First-principles data

Calculations on the (11-20) surface plane of C1 N3 Ti4 (R-3m) (7.5 Å thick) with GGA-PBE yield a density of states within about 0.2 eV of the Fermi level of 0.406 states/eV per atom.
With GGA-PBEsol, we obtain for C1 Ge1 Si2 (R3m) a density of states within about 0.2 eV of the Fermi level of 0.137 states/eV per atom.
Calculations on the (0001) surface plane of hexagonal diamond Sn (hydrogen-terminated film, 11.4 Å thick) with DFT-LDA yield a density of states within about 0.2 eV of the Fermi level of 0.027 states/eV per atom and a surface energy relative to the bulk and H2 molecules of 0.354 J/m².
Calculations on the (111) surface plane of Cu3Au-type HfIr3 (6.8 Å thick) with r²SCAN yield a density of states within about 0.2 eV of the Fermi level of 0.988 states/eV per atom.